{"compound": "AlB2-type ZrB2", "space_group": "P6/mmm", "system": "P substituting for B, 1 in 16", "method": "r2SCAN meta-GGA", "lattice parameter a [Å]": 3.192, "unit-cell parameter c [Å]": 3.591, "mean dopant-site bond length (CN = 3) [Å]": 1.957, "volumetric strain based on volume per atom [%]": 2.687}
{"compound": "Sn2CaSb2", "space_group": "P21/m, #11", "method": "BEEF-vdW", "remark": "doubtful", "density of electronic states g(E) within roughly 0.4 eV on either side of the Fermi level [states/eV per atom]": 0.446}